Computed values

Compound & Space group & Case & Method & Magnetic moment [μB per atom] \\
\hline
Cs2RbFeF6(110) surface & Fm-3m & 9.7 Å thick film & DFT (PBEsol) & 0.5 \\
PdNiF2 & R-3m & (11-20) surface, 8.6 Å film & BLYP & 0.5 \\